Calculated properties

otherwise H-covered Ge(110), reaction SiCl3* + H* → SiCl2* + HCl(g) (elimination from an adsorbed fragment; the group's Cl leaves with the other site's H) at two bonded surface atoms (Ge-SiCl3 and Ge-H), 1.36 nm² cell by r2SCAN+rVV10 (remark: not checked against measurements; a state with two lone dangling bonds may have a lower, spin-polarized form) => activation barrier 2.46 eV, overall reaction barrier, maximum energy rise from any state to a subsequent state, including product desorption 2.46 eV
a-Ga-Zn-O (cation ratio Ga:Zn = 2:1), 96 O atoms, defect-free, melt-quenched sample 4 by DFT-r2SCAN (remark: not checked against measurements; a learned potential made the glass) => SD over atoms of the O 1s chemical shift (initial state) 0.39 eV, lowest O 1s binding energy relative to the mean over O atoms (initial state) -0.97 eV, highest initial-state O 1s core-level shift (CLS) with respect to the atoms' mean binding energy 1.01 eV
interstitial fluorine in amorphous gallium zinc oxide (Ga:Zn = 5:1), per-site values, averaged by DFT-r2SCAN (remark: a learned potential made the glass; not checked against measurements; a lower hop is often missed; one hop doesn't show how mobile it is) => lowest single-hop migration barrier of F, charge -1 0.85 eV
amorphous In-Ga-Zn oxide (In:Ga:Zn = 5:1:3), In atom (bonded to 6 O; 3.01 Å from the defect) at an O vacancy with one H 2.5 Å away (charge -1; as H on metal; the missing O was bonded to 3 In and 1 Zn; the metals nearest to the vacant site are In at 1.6 Å, In at 1.8 Å, Zn at 2.7 Å, In at 2.7 Å and In at 3.3 Å) by DFT-r2SCAN (remark: such values missed their lab check, which had only other elements; a learned potential made the glass; metals trap two of the electrons, and in HSE06 such forms are almost never as stable as charge +1) => QCC C_Q for In-115 -244 MHz, asymmetry parameter η of the electric field gradient tensor 0.68
4H-silicon carbide (P6_3mc), Mg–Sc complex (Mg(Si)–Sc(Si)), charge-state-specific ground-state geometry by DD-r2SCAN (remark: the spin is unsure; not checked against measurements) => V_rel (q = -1, E_F = VBM) 16.7 Å^3, relaxation volume (charge state -1, electron reservoir at the CBM) 16.2 Å^3, strain derivative of the defect formation energy, dE_f/dε, for biaxial tension in the (001) plane, q = -1, E_F at the VBM -493 meV/%, strain sensitivity of the defect formation energy under [100] uniaxial tensile stress, signed minimum over orientations (q = -1, Fermi level at VBM) -226 meV/%, strain coefficient of the formation energy (tension positive) for uniaxial loading along [100] with free lateral relaxation, most positive over orientations, charge -1, Fermi level at E_V -169 meV/%
monoclinic HfO2(001) sandwiched between Ti3AlC(001) electrodes, O atom (bonded to 3 Hf at 2.01 to 2.22 Å; 2.9 Å from the defect's centre; 4.8 Å into the monoclinic HfO2(001) from the electrode's outer plane) at Cl on O's site (2.2 Å into the monoclinic HfO2(001) from the electrode's outer plane) in a stack by DFT-r2SCAN (remark: one small model of the interface; the stack's own moments are left out) => O Bader charge (ground state) -1.35 e, electron gain on the core-hole atom in bands within about 1 eV of the Fermi level 0.00
V_O–H complex near the a-Al2O3/β-Ga2O3(-201) interface, 5.0 Å deep in a-Al2O3, measured from interface 1 by DFT-HSE06 (remark: one site in one model) => spin-only total magnetic moment of the supercell, charge state +1 0.00 μ_B, shortest interatomic distance from the H atom to a bonded neighbour, Al, charge state +1 1.654 angstrom, net atomic charge on the H atom from IAO population analysis, charge state +1 -0.24 e
Al(acac)(CH3)2(a) → Al(CH3)2(a) + acac(a) on platinum (111), acac: acetylacetonate by r2SCAN+rVV10//rev-vdW-DF2 (remark: the same calculation in rev-vdW-DF2 missed its lab check; a bond is so stretched that an adsorbate may be little more than its pieces; a reactant or product has no intact minimum; further bonds break past the saddle) => activation energy from the adsorbed reactant 0.75 eV
gaseous Rh(Me-amd), name: (N,N'-dimethylacetamidinato)rhodium by G0W0@ωB97X-D3(BJ)//ωB97X-D3(BJ) (remark: not checked against measurements; a ground state's spin is unsure) => binding energy of occupied level 7 counted down from the HOMO, degenerate levels counted once 10.3 eV, binding energy of occupied level 8 counted down from the HOMO, degenerate levels counted once 11.3 eV, binding energy of occupied level 9 counted down from the HOMO, degenerate levels counted once 11.6 eV, binding energy of occupied level 10 counted down from the HOMO, degenerate levels counted once 13.4 eV, binding energy of occupied level 11 counted down from the HOMO, degenerate levels counted once 13.9 eV, binding energy of occupied level 12 counted down from the HOMO, degenerate levels counted once 14.3 eV
a-In-Ga-O (cation ratio In:Ga = 1:5), Ga atom (bonded to 4 O at 1.82 to 1.84 Å), defect-free, melt-quenched sample 6 by DFT-r2SCAN (remark: such values missed their lab check; a learned potential made the glass) => ⁷¹Ga C_Q -10.5 MHz, asymmetry parameter η of the electric field gradient tensor 0.78
the third transition state in the aqueous oxidation of the Si-Si bond of Si(SiH3)3-SiH3 (a cluster model of silicon) by H2O2 with HF, 3 further explicit waters, etchant at 1 mol/L, its parts already together, multistep oxidation; at this point: Si-O forms, O-O breaks and H transfer by ωB97M-V/SMD//B3LYP-D4 => WBI(Si–Si_leaving) 0.14, IAO charge on the central Si atom -0.48 e, leaving Si atom charge (IAO) 1.04 e, Wiberg bond order of the Si–O bond being formed 0.15
HfSiO4 (I41/amd), interstitial Mn by DD-RSH-CAM (remark: a lower state may be missing; less sure for a partly filled d or f shell; this method missed its lab check) => transition level ε(3+/4+) measured from the VBM 0.99 eV, transition level ε(3+/4+) measured down from the CBM 7.91 eV, transition level ε(2+/3+) measured from the VBM 2.45 eV, transition level ε(2+/3+) measured down from the CBM 6.45 eV, transition level ε(+/2+) measured from the VBM 6.13 eV, transition level ε(+/2+) measured down from the CBM 2.77 eV
monoclinic ZrO2 (P21/c), Ta on Zr's site, charge 0, spin 1/2, about C1 symmetry, nucleus: Zr with 7 O at 2.06 to 2.27 Å, 3.47 Å from the atom with the most spin by r2SCAN on HSE06 geometries (remark: not checked against measurements) => quadrupolar coupling constant of ⁹¹Zr -24.0 MHz
c-silicon, Ga–Mn complex (Ga(Si)–Mn(i)), charge +1, spin 5/2, about C3v symmetry, nucleus: Si with 4 Si at 2.35 to 2.36 Å, 4.62 Å from the atom with the most spin, mean of 3 alike by DD-PBE0 on HSE06 geometries => net spin within the atom's Voronoi cell 0.009 electrons
bulk InAs (F-43m) in which 1.56% of the indium sites are occupied by lead (impurity density 2.8×10²⁰ cm⁻³), periodically repeated neutral impurity, at the pure host's r2SCAN+rVV10 lattice constants, SOC not included by LAK on r2SCAN geometries (remark: not checked against measurements; dopant states pin the Fermi level, so the carrier count is an estimate) => Fermi level position above the conduction band edge of the undoped host in the rigid-band approximation (RBA) at the same electron count 0.566 eV, DOS(E_F) of the pristine host under equivalent rigid-band electron doping 1.9e+20 per eV per cm³
Ge impurity at the (21-31) twin boundary of hcp Ru, replacing the least crowded ruthenium atom, one solute atom for every 0.93 nm² by DFT-r2SCAN (remark: this method missed its lab check) => solute segregation energy, referenced to a substitutional site in bulk Ru (negative values favour segregation) -0.84 eV